Calculated properties

According to r2SCAN, hexagonal Hf3InB4 [P-6m2] has a first-step mass gain due to Al uptake of 4.7 %.